[linear response in r²SCAN] Heusler LuNi2Sn (space group Fm-3m): λ = 0.59
[Meep, on r²SCAN with the gap of HSE06] Pt2OS (space group P-4m2), gap: HSE06, wavelength: 218, period: 100, width: 30, height: 150: extinction ratio of the wire-grid polariser at a wavelength of 218 nm = 28.8 dB, wire-grid polarizer transmittance at 218 nm = 37 %
[DFT (r2SCAN)] Sc₅NbN₆ (space group C2/m, No. 12): lowest plasma energy Ep over electric-field directions = 4.80 eV, second-largest principal plasma energy ħω_p as a fraction of the largest = 0.96, solar absorptivity of a planar surface = 51 %, visible light transmittance of a film 200 nm thick = 10 %, LSPR quality factor −ε′/ε″ (λ = 555 nm) = 0.00, optical reflectivity at a wavelength of 555 nm = 11 %
[HSEsol] Al3BS6 (space group P63): net magnetization = 0.00 Bohr magnetons per atom
[DFT (r2SCAN)] CaZr₂N₃ (space group P-3m1, No. 164), (10-13) surface: γ_surf = 1.53 J/m2
[DFT (r2SCAN)] ZnIn₂GeP₄ (space group I-42m, No. 121): ρ_calc = 4.49 g/cc, energy relative to competing phases = 30 meV atom⁻¹, crystal binding energy relative to isolated atoms = 3.27 eV per atom
[r²SCAN+rVV10] RuInGa₂ (space group P4₂nm, No. 102): cell volume per atom = 19.1 Å³/atom
[hybrid DFT (HSE06)] PbFCl-type zirconium oxysulfide: theoretical direct gap Eg^dir = 1.60 eV, ρ_calc = 5.68 g/cc, energy relative to competing phases = 27 meV atom⁻¹; vs lab value: ZrOS (phase not stated): density = 4.87 g/cm³